Calculated properties

compound; case; functional; remark; result
gaseous Sc(OMe)3; name: trimethoxoscandium; CCSD(T)//ωB97X-D3(BJ); not checked against measurements; "VIE 9.55 eV; AIE 9.07 eV; electron affinity (adiabatic) 0.28 eV; vertical detachment energy of the anion 0.51 eV"
gaseous Mn(SiH3)(CO)5; name: pentacarbonyl(silyl)manganese; ωB97M-V//ωB97X-D3(BJ); "not checked against measurements; the double hybrid and the other functionals disagree"; "VIE 8.83 eV; AIE 8.35 eV"
gaseous Mo(CO)5(SMe2); name: pentacarbonyl(dimethyl sulfide)molybdenum; r²SCAN-D4//ωB97X-D3(BJ); not checked against measurements; "VIE 7.81 eV; AIE 7.60 eV; vertical electron affinity 0.43 eV; EA (adiabatic, anion made up of loosely associated fragments) 1.00 eV; vertical electron detachment energy of the weakly bound anionic fragment complex 2.40 eV"
gaseous SiH(NiPr2); name: (diisopropylamido)hydridosilicon; CCSD(T)//ωB97X-D3(BJ); not checked against measurements; "VIE 8.20 eV; AIE 7.76 eV"